Calculated properties

r2SCAN meta-GGA run on orthorhombic SnCoTm [#62] finished: formation energy per atom = -0.50 eV per atom
r2SCAN meta-GGA run on monoclinic V2ZnSrO7 [#14] finished: hole eff. mass (b direction) = 3.5 m₀, hole effective mass along the a axis = 4.3 m₀
r²SCAN+rVV10 run on monoclinic C2H3ClCu2N4S [#15] finished: electron DOS effective mass = 12 m₀, effective density of states in the conduction band at 300 K = 9.9e+20 cm^-3, gap to the next-higher conduction band = 0.00 eV, effective mass of a hole (m*_h) = 20 m₀, hole DOS mass m_dh = 12 m₀, effective density of states at the valence band edge at 300 K = 1.1e+21 cm^-3
r2SCAN meta-GGA run on tetragonal ZnAu6Ge [#139] finished: partial DOS of Au 5d states at E_F per eV and Au atom = 0.084, partial DOS of Zn 3d states at E_F per eV and Zn atom = 0.008, partial DOS of Ge 4s states at E_F per eV and Ge atom = 0.036, partial DOS of Ge 4p states at E_F per eV and Ge atom = 0.42